Calculated properties

Compound & Space group & Theory & Computed energy gap [eV] \\
\hline
AuBr₄Cs & C2/c, monoclinic & r2SCAN+rVV10 & 1.64 \\
tetragonal MgBe$_4$O$_5$ & I-4 & DFT (r2SCAN) & 7.08 \\